Computed values

| Formula | Symmetry | System | Functional | Remark | Result |
|---|---|---|---|---|---|
| Zr3AlC3 | No. 194 | - | phonons alone in r²SCAN, at 300 K | - | electron mean free path λ at room temperature (r2SCAN) 7.7 nm |
| lithium chromite | No. 62 | - | DFT (r2SCAN) | - | calculated VBM–CBM gap 2.8 eV |
| LaRhS3 | No. 62 | - | r²SCAN+rVV10 | - | modulus of rigidity (G) 49 GPa; Young's modulus E 127 GPa |
| PtTe5 | C2/m | - | r²SCAN+rVV10, for the best-conducting or the mean polarisation | above a zero of ε1 at 6.43 eV that is too damped to count | Epl of the lowest plasmon mode (best-conducting or average polarization) 17.46 eV |
| ZnSi2PN5 | No. 4 | - | hybrid DFT (HSE06) | - | calculated VBM–CBM gap 4.5 eV |
| Na2NbSe3 | C2/m | - | r²SCAN+rVV10 | - | calculated density 4.65 g/cm^3; energy above the convex hull of competing phases 39 meV per atom; atomization energy per atom 3.99 eV/atom |
| ScMgRhSn | F-43m | (311) surface | DFT (r2SCAN) | may be polar | surface energy per unit area 1.0 J/m² |
| Ca8MgNiPtCd | Imm2 | wavelength: 633, thickness: 10 | DFT (r2SCAN) | - | ⟨σ_abs⟩/V over the 400–700 nm band for a small sphere in H₂O 44.6 μm² per μm³; ⟨σ_abs⟩/V over the 700–1350 nm band for a small sphere in H₂O 6.5 μm² per μm³; mean interband contribution to Im ε between 800 and 2500 nm 31.5 |